Simulation summary

## nickel titanium oxide NiTiO₃ [P1, #1]
r2SCAN+U results
average Bader charge of Ni: 1.36 e
average Bader charge of Ti: 2.35 e
average Bader charge of O: -1.24 e

## SrCaLaBiO₆ [P4̄n2, #118]
DFT (r2SCAN) results
average Bader charge of Sr: 1.65 e
average Bader charge of Ca: 1.56 e
average Bader charge of La: 2.18 e
average Bader charge of Bi: 2.61 e
average Bader charge of O: -1.33 e